1. NaKSe [Pnma, No. 62]: r2SCAN+rVV10 shifted to the HSE06 gap refractive index at long wavelengths 1.94, electronic permittivity 3.78, refractive index at 589 nm 2.04, birefringence at long wavelengths 0.020, birefringence at 589 nm 0.027, Abbe number 13
2. Sn2InTl2Cl7 [Imm2, No. 44]: r2SCAN+rVV10 electrons per atom (filled shells, Sn 5s) 1.8, band centre from the valence band top (filled shells, Sn 5s) -5.10 eV, electrons per atom (filled shells, Sn 5p) 1.5, electrons per atom (filled shells, Cl 3p) 5.4, band centre from the valence band top (filled shells, Cl 3p) -2.96 eV
3. Au2Sc7Se2 [Imm2, No. 44]: r²SCAN states at Fermi level with spin-orbit coupling 0.71 per eV per atom
4. Zn2TlF5 [Cmcm, No. 63]: r2SCAN shifted to the HSE06 gap refractive index at long wavelengths 1.70, electronic permittivity 2.88, refractive index at 589 nm 1.73, birefringence at long wavelengths 0.014, birefringence at 589 nm 0.019, Abbe number 34
5. Ga2CdTe2Se2 [C2, No. 5]: r2SCAN+rVV10 shear modulus 19.7 GPa, Young's modulus 50.3 GPa, Poisson ratio 0.28, density 5.48 g/cm³, hydrostatic bulk modulus 37.2 GPa, universal anisotropy index 1.1
6. CuTiHf2 [P4/mmm, No. 123]: r²SCAN field gradient Vzz (Hf) -2.08 ×10²¹ V/m², field gradient's asymmetry (Hf) 0.00, quadrupole coupling size (Hf) 170 MHz, highest NQR line (Hf) 36.3 MHz, field gradient Vzz (Ti) -0.62 ×10²¹ V/m², field gradient's asymmetry (Ti) 0.00
7. CoNi3 [Pmm2]: r²SCAN nearest neighbours (Co–Ni) 2.45 Å, nearest neighbours (Ni–Ni) 2.45 Å
8. Co5Mn2SiB2 [P4/mbm, No. 127]: r²SCAN electrons per atom (filled shells, Mn 3d) 5.6, band centre from the Fermi level (filled shells, Mn 3d) -2.40 eV, electrons per atom (filled shells, Co 3d) 7.9, band centre from the Fermi level (filled shells, Co 3d) -2.08 eV, electrons per atom (filled shells, Si 3p) 3.0, band centre from the Fermi level (filled shells, Si 3p) -4.72 eV